DFT results

r²SCAN+rVV10 predicts that a shorted MIM structure with TiC(001) plates and a (001)-oriented P4mm PbZr$_{0.5}$Ti$_{0.5}$O$_3$ insulator (16 cation planes thick, ending in (Zr,Ti)O2 below and PbO above, ordered alloy, rock-salt TiC strained to fit the film, abrupt single-domain model, polarized toward the top interface, planes counted from the interface that the polarization points away from) (remark: not checked against measurements; the electrode is strained by up to 7.7%) has an average cation charge from Bader analysis in cation layer 13 of 2.46 e, an average cation charge from Bader analysis in cation layer 14 of 1.40 e, an average cation charge from Bader analysis in cation layer 15 of 2.46 e and an average cation charge from Bader analysis in cation layer 16 of 1.02 e.